First-principles data

At the GGA-PBE level, a 2D form of BiScSb$_2$Se$_2$Te$_4$ (uniaxially strained by +1.5% along a shortest lattice vector) shows a harmonic average of the effective mass of holes over crystal directions of 0.921 m0, an elastic strain energy of 1.231 meV atom⁻¹ and a uniaxial stress (tension positive) of 0.862 N/m.
According to GGA-PBEsol, Cu2ZnGeTe4 (I-42m) has an atomic volume of 26.6 Å³/atom.
At the PET-MAD-S 1.6 (machine-learned potential) level, Ta$_5$ZrCN$_5$ (P3m1) shows a lowest q = 0 optical phonon frequency ν$_{opt}$ (minus sign if imaginary) of 65.32 cm^-1.
At the r²SCAN level, rutile HfO$_2$ (P4$_2$/mnm) shows a crystallographic density D$_x$ of 9.399 g/cc, an average nearest-neighbor distance of 2.078 angstrom, a lattice parameter a of 4.816 angstrom, a lattice constant c of 3.206 angstrom and a mean Hf-site bond distance (CN = 6) of 2.080 angstrom. As measured, HfO2 (phase not stated) has a density of 10.2 g/cm³.